r2SCAN meta-GGA gives an interstitial C atom at the coincidence interface formed by the NiAl(110) and Ru(0001) surfaces (most favourable solute site, one atom per 0.93 nm² of interface, 8:15 surface-cell matching, twisted by 30°, Ru lattice strained -0.2% and -2.2%) (remark: an idealized interface, with no sites tried inside the Ru) a shortest C-Ni distance from the solute of 1.89 Å, a shortest C-Ru distance from the solute of 1.93 Å, a shortest C-Al distance from the solute of 2.34 Å, a Bader charge of the C solute of -1.14 e and a Voronoi volume of the C solute of 8.0 Å³.

r2SCAN meta-GGA predicts that C substituting for Si at the (011) twin boundary in MnP-type NiSi (most stable site, one solute atom per 0.66 nm²) has a shortest C-Ni distance from the solute of 1.94 Å, a Bader charge of the C solute of -0.74 e and a Voronoi volume of the C solute of 10.1 Å³.